Calculated properties

Zn4Ge4TeSe3 [P3m1] | r2SCAN meta-GGA (remark: doubtful: the cell and its end members may not have kept one structure) | ΔH_mix relative to ZnGeTe (P3m1) and ZnGeSe (P3m1): 8.309 meV atom⁻¹